Computed values

wurtzite-type AlN containing O at 6.25% of anion sites and charge-balancing cation vacancies at 2.08% of cation sites, (0001)-oriented film, -1% biaxial strain, Al47N45O3 supercell by r²SCAN+rVV10 -> crystallographic density 3.301 g/cc, effective polar phonon frequency normal to the c axis 695 cm-1, effective polar optical phonon frequency parallel to the c axis 617 cm-1
MgO (Fm-3m), substitutional P impurity at the O site, net spin moment: 2 μB for charge +1, 1 μB for charge 0 by HSE06 -> (+1/0) CTL above the VBM 2.15 eV, (+1/0) CTL below the CBM 4.39 eV
one absorbed water molecule (undissociated or split into a hydroxyl pair) in an amorphous oxide with cation ratio In:Ga:Zn = 1:3:2, at a site beside a void where it rests at charge 0 as two hydroxyls, with O bonded to Ga at 1.94 Å, In at 2.32 Å, and O bonded to Ga at 1.89 Å, In at 2.17 Å, Fermi level at the conduction band minimum, against water vapour by HSE06 (relaxed in HSE06) (remark: a learned potential made the glass; not checked against measurements, and a related check on crystals missed; without dispersion; one site in one model) -> energy of formation for charge state 0 -0.43 eV
InGaZnO4 (amorphous, quench rate = 270 K/ps), Zn atom (neighbours O at 1.92, 1.97 and 2.02 Å; nearest metal Zn at 2.79 Å; 2.13 Å from the defect) at an O vacancy (charge +1; the missing O was bonded to 1 In, 1 Ga and 2 Zn; nearest metals Ga at 1.8 Å, Zn at 2.1 Å, In at 2.3 Å, Zn at 2.7 Å and Ga at 3.5 Å) by r2SCAN (remark: not checked against measurements; a learned potential made the glass; it may ionize in a larger cell; the isotropic part lacks core polarization; this form is never the stable one in HSE06) -> isotropic HFCC of ⁶⁷Zn 136 MHz, smallest-magnitude ⁶⁷Zn A-tensor principal component 129 MHz, intermediate-magnitude ⁶⁷Zn A-tensor principal component 131 MHz, principal ⁶⁷Zn hyperfine coupling constant of largest magnitude 148 MHz
otherwise chlorine-terminated Si(001)-2×1 surface, reaction CH3* + H* → CH4(g) (recombinative desorption) at the two atoms of one dimer (Si-CH3 and Si-H), in-plane supercell area of 2.36 nm² by RPBE//r²SCAN+rVV10 (remark: not checked against measurements; the reference surface relaxed to a lower form) -> E(separated products) − E(initial state) 1.49 eV, reaction energy (to the adsorbed products, before desorption) 1.60 eV, desorption energy of the gaseous byproduct -0.10 eV
4H-SiC, substitutional Mg impurity at the Si site complexed with H at an interstitial site, 4H polytype, charge +1, spin 1, on the quasi-cubic site of Si, about Cs symmetry, nucleus: Si with 4 C at 1.85 to 1.88 Å, 1.85 Å from the atom with the most spin, mean of 2 alike by HSE06 (remark: the isotropic part lacks core polarization) -> isotropic HFCC of ²⁹Si 13.5 MHz, ²⁹Si anisotropic HFCC A_aniso (A∥ = A_iso + 2A_aniso) 0.22 MHz
bare TiSi2 (001) substrate (C54 phase), surface Ti atom (bonded to 8 Si, and to Cl of the adsorbate; 0.1 Å above the adsorbate-free surface's top heavy atom) beside intact adsorbed MoO2Cl2, adsorbed at an areal density of 0.64/nm² by RPBE ΔSCF on r²SCAN+rVV10 geometries (remark: its lab check passed, but had no case like this; the thin slab distorts; the surface is metastable, as it has a lower form; partly dissociated, with a bond stretched by over 18%; its calibration, in a metal, may not carry over; at best metastable, as a reacted form is lower) -> Fermi-referenced Ti 2p3/2 XPS binding energy calibrated to a single measured peak 454.07 eV
Ru(0001), with a quarter layer of O in hcp hollows (2×2), Hf atom (bonded to 10 C and 2 Cl, and to O of the surface) of intact adsorbed HfCp2Cl2, coverage 0.99 per nm² by r²SCAN ΔSCF on r²SCAN+rVV10 geometries (remark: not checked against measurements; less sure for a transition metal in a compound) -> core-level Hf 4f7/2 binding-energy shift (relative to Hf bonded to 2 Cl and 10 C in gaseous HfCp2Cl2, after adding the adsorbate-free surface's work function) -0.48 eV, initial-state part of the Hf 4f7/2 shift (relative to Hf bonded to 2 Cl and 10 C in gaseous HfCp2Cl2, after adding the adsorbate-free surface's work function) 1.47 eV, final-state (screening) part of the Hf 4f7/2 shift (relative to Hf bonded to 2 Cl and 10 C in gaseous HfCp2Cl2, after adding the adsorbate-free surface's work function) -1.95 eV
interstitial B at the Σ5 (310)[001] symmetric tilt grain boundary in CsCl-type RuAl, most stable site, one solute atom per 0.84 nm² by r2SCAN -> distance between the boron solute and its closest ruthenium neighbor 2.04 Å, distance between the boron solute and its closest aluminum neighbor 2.33 Å, Bader charge of the boron solute -0.22 e, V_Vor(B solute) 10.9 Å^3
AlMe3 adsorbed on bare bixbyite In2O3(111), molecular adsorption, coverage 0.56 nm⁻² by RPBE-D3//r²SCAN+rVV10 (remark: not checked against measurements; counts from the monomer, though the vapour can be largely dimers; at best metastable, as a reacted form is lower in r2SCAN+rVV10) -> adsorption energy (negative if bound) -1.88 eV
non-crystalline In–Ga–Zn oxide with [In]:[Ga]:[Zn] = 2:1:1, In atom (bonded to 6 O; 3.98 Å from the defect) at interstitial H (charge +1; as a hydroxyl; nearest metals Zn at 2.3 Å, Ga at 2.4 Å, Zn at 2.9 Å, Zn at 3.0 Å and In at 3.0 Å) by LAK on r²SCAN geometries (remark: such values missed their lab check, which had only other elements; a learned potential made the glass; the structure isn't a minimum in HSE06) -> ¹¹⁵In C_Q -181 MHz
O vacancy in the vicinity of the a-In3GaZn2O8/a-Al2O3 interface, 0.6 Å into the amorphous In3GaZn2O8 from interface 2, total charge 0, reaction: the O vacancy + H2 → 2 H on its cations by r²SCAN+rVV10 (remark: one path at one site in one model; not checked against measurements) -> energy of the initial state with respect to the neutral site plus free H2 0.40 eV
amorphous indium gallium oxide with an atomic In:Ga ratio of 3:1, In atom (neighbours O at 2.10, 2.11, 2.12, 2.15 and 2.22 Å; nearest metal In at 3.16 Å; 2.55 Å from the defect) at an O vacancy (charge +1; the missing O was bonded to 4 In; nearest metals In at 2.0 Å, In at 2.3 Å, In at 2.6 Å, In at 3.4 Å and In at 3.9 Å) by r2SCAN (remark: not checked against measurements; a learned potential made the glass; it may ionize in a larger cell; this method's Ga and In couplings were 30 to 70% too small in two measured radicals; the isotropic part lacks core polarization; this form is never the stable one in HSE06) -> A_iso(¹¹⁵In) 237 MHz, principal hyperfine parameter Aii of ¹¹⁵In (smallest in magnitude) 226 MHz, ¹¹⁵In hyperfine coupling tensor principal component (intermediate in magnitude) 226 MHz, principal hyperfine parameter Aii of ¹¹⁵In (largest in magnitude) 258 MHz
zinc-blende CdS (F-43m), substitutional La impurity at the Cd site by r2SCAN -> Bader charge on La for defect charge state q = +1 1.91 e
Hf0.5Zr0.5O2 in the tetragonal P42/nmc structure with Gd replacing 6.25% of the cations, charge-balanced by vacancies on 1.56% of the O sites, Hf15Zr15Gd2O63 SQS supercell, one configuration, matched to the polar phase's (111) plane at 0% biaxial strain, own lowest-energy orientation by HSE06 on r²SCAN+rVV10 geometries (remark: not checked against measurements; the tetragonal cell is distorted, and is tetragonal only on average; 4f levels left out) -> offset of the highest occupied level from that of the polar Pca2_1 film, aligned at the anions 0.04 eV, ΔEC relative to the polar Pca21 film (aligned at the anions) 0.69 eV
N dopant at the O site of amorphous Ga-Zn-O with cation ratio Ga:Zn = 2:1, at an O site with original Ga–O bond lengths of 1.87, 1.90 and 1.94 Å by r2SCAN (remark: a learned potential made the glass; not checked against measurements, and a related check on crystals missed; one site in one model) -> (+1/-1) CTL above the VBM 0.50 eV
dissociation of adsorbed CH3C(CH2)NH2 into CH3C(CH2)NH* and H* on Si-terminated NiSi2(111) by rev-vdW-DF2 (remark: this method missed its lab check) -> intrinsic activation energy of the surface step, from the adsorbed reactant 0.62 eV, saddle-point energy with respect to the gaseous reactant -0.52 eV
sinoite (Si2ON2), Fe at an interstitial site, chemical potentials referenced to the elemental phases by r²SCAN with HSE06 band edges (remark: a lower state may be missing; not checked against measurements) -> ΔHf (EF = E_VBM + Eg/2) 3.45 eV, preferred defect charge q with the electron chemical potential at mid-gap 1 e
O vacancy close to the o-Hf0.5Zr0.5O2(100)/a-Al2O3 heterointerface, 0.7 Å into the amorphous Al2O3 from interface 1, total charge +2, reaction: H in the O vacancy + H on a nearby anion → the vacancy + H2 by r2SCAN (remark: one path at one site in one model; not checked against measurements) -> reverse reaction barrier 0.20 eV
SiH3(ads) on Ir(111) by rev-vdW-DF2 (remark: some starts fell apart, so it may be short-lived) -> shortest adsorbate-to-substrate Si–Ir bond distance 2.40 Å, Si–H bond length in the adsorbate 1.50 Å
reaction Cu(dmap)2* → Cu(CH3N(CH3)CH2C(CH3)O)(dmap)* + H* on Al-terminated θ-CuAl2(001), dmap: 1-dimethylamino-2-propoxide by rev-vdW-DF2 (remark: this method puts whole depositions too far uphill; a bond is so stretched that an adsorbate may be little more than its pieces) -> reaction energy for separately adsorbed reactants and products 0.02 eV
rupture of the Si–N linkage upon H2PO4⁻ attack on Si(NH2)3–NHSiH3 (a molecular model of silicon nitride) in aqueous media, 3 additional explicit H₂O, etchant at 1 mol L⁻¹, associative reaction path by ωB97M-V/SMD//B3LYP-D4 (remark: this method missed its lab check) -> relative Gibbs energy of the post-reaction complex (25 °C, separated reactants as zero) -22.3 kJ/mol
dissociation step *CH2NH → *CH2 + *NH on the (110) facet of CoAl terminated by both Al and Co by rev-vdW-DF2 (remark: this method missed its lab check) -> intrinsic activation energy of the surface step, from the adsorbed reactant 1.09 eV, saddle-point energy with respect to the gaseous reactant -0.92 eV
missing O atom with S added, near the boundary of amorphous SiO2 on amorphous InGaZnO4 (model 2), a-SiO2 side of interface 1, d = 0.4 Å by HSE06 (remark: one site in one model) -> net spin moment, q = +1 1 μ_B, S–Si bond length, the shortest bond of the S atom, in charge state +1 2.174 Å, IAO charge of the S atom, charge state +1 -0.06 e, maximum on-site spin moment from Hirshfeld partitioning, on S, charge state +1 0.76 μ_B